Simulation summary

WFeSi [Pnma]
functional: r2SCAN meta-GGA
largest atomic moment: 2.08 μB
magnetisation: 0.00 T
size of the spin polarisation at Fermi level: 0.00 %
lead of parallel spins over the best other order: -45 meV per magnetic atom

Fe5Sb4 [I4/m]
functional: r2SCAN meta-GGA
largest atomic moment: 2.66 μB
magnetisation: 0.83 T
size of the spin polarisation at Fermi level: 24 %
lead of parallel spins over the best other order: 7 meV per magnetic atom

Na3Ba4SiO [I4/mcm]
functional: r2SCAN+rVV10
largest atomic moment: 0.04 μB
magnetisation: 0.03 T
size of the spin polarisation at Fermi level: 16 %

CoNi2Zn [Fm-3m]
functional: r2SCAN meta-GGA
remark: the magnetic order is undecided
largest atomic moment: 2.01 μB
magnetisation: 0.66 T
size of the spin polarisation at Fermi level: 40 %
lead of parallel spins over the best other order: 3.3 meV per magnetic atom

Co6GeSi [R-3m]
functional: r2SCAN meta-GGA
largest atomic moment: 1.82 μB
magnetisation: 1.16 T
size of the spin polarisation at Fermi level: 53 %
lead of parallel spins over the best other order: 124 meV per magnetic atom

Ca4Ru6O19 [I23]
functional: r2SCAN meta-GGA
largest atomic moment: 1.34 μB
magnetisation: 0.00 T
lead of parallel spins over the best other order: -164 meV per magnetic atom

Np4Te5 [I4/m]
functional: r2SCAN meta-GGA
remark: the magnetic order is undecided
largest atomic moment: 3.97 μB
magnetisation: 0.64 T
size of the spin polarisation at Fermi level: 53 %

La2FeGaO6 [P21/c]
functional: HSE06 hybrid DFT
largest atomic moment: 3.98 μB
lead of parallel spins over the best other order: -155 meV per magnetic atom

Sr8Ca7CuO16 [P1]
functional: r2SCAN meta-GGA
remark: the magnetic order is undecided
largest atomic moment: 0.59 μB
magnetisation: 0.02 T
lead of parallel spins over the best other order: 0.0 meV per magnetic atom

TcSbAs23Te23Se24 [P1]
functional: r2SCAN+rVV10
largest atomic moment: 1.72 μB
magnetisation: 0.00 T
lead of parallel spins over the best other order: -4 meV per magnetic atom

V6MoSe14 [R3]
functional: r2SCAN+D4
largest atomic moment: 1.03 μB
magnetisation: 0.00 T
lead of parallel spins over the best other order: -1 meV per magnetic atom

FeAl2SiN4 [Pmn2_1]
functional: r2SCAN meta-GGA
largest atomic moment: 3.17 μB
magnetisation: 0.00 T
lead of parallel spins over the best other order: -23 meV per magnetic atom

Ba7BiCu4Ir4O24 [P1]
functional: r2SCAN+U
remark: the magnetic order is undecided
largest atomic moment: 1.11 μB
magnetisation: 0.00 T
lead of parallel spins over the best other order: -8 meV per magnetic atom

PrMgCo4 [F-43m]
functional: r2SCAN meta-GGA
remark: 4f moments left out
largest atomic moment: 1.72 μB
magnetisation: 0.72 T
size of the spin polarisation at Fermi level: 65 %
lead of parallel spins over the best other order: 37 meV per magnetic atom

Ti9Ni2Ru18B8 [P4/mbm]
functional: r2SCAN meta-GGA
remark: the magnetic order is undecided
largest atomic moment: 0.93 μB
magnetisation: 0.09 T
size of the spin polarisation at Fermi level: 4 %
lead of parallel spins over the best other order: 2 meV per magnetic atom

CaSmNi2Ga2 [P4mm]
functional: r2SCAN meta-GGA
remark: 4f moments left out
largest atomic moment: 0.42 μB
magnetisation: 0.00 T
size of the spin polarisation at Fermi level: 0.00 %
lead of parallel spins over the best other order: -7 meV per magnetic atom